HSE12 gives the (001) facet of CuMn₂As₂O₈ (#2) (12.3 Å slab) (remark: doubtful: it includes the strain energy of another functional's geometry) a surface energy of 0.35 J/m².
PET-OMat-S (machine-learned potential) predicts that ZnCsAs (#12) has a shear modulus (Hill average) of 7.63 GPa, a Young's modulus (Hill average) of 19.72 GPa, a Poisson's ratio (Hill average) of 0.292, a longitudinal speed of sound in a polycrystal of 2.430 km/s, a transverse speed of sound in a polycrystal of 1.317 km/s and an elastic Debye temperature of 134.6 K.
BEEF-vdW gives ScZrIn (P63/mmc) a density of states within about 0.4 eV of the Fermi level of 1.243 states/eV per atom.
HSE predicts that the (100) surface of RuN2 (Pnnm) (8.1 Å film) has a calculated band gap of 0.00 eV.